Computed values

r²SCAN gives a neutral vacant silver site (Va_Ag) in AlGa2AgSc4 (R-3m) (32-atom simulation cell) an average outward displacement of the defect's nearest neighbors of -0.086 Å and a maximum atomic displacement in the host lattice of 0.100 Å.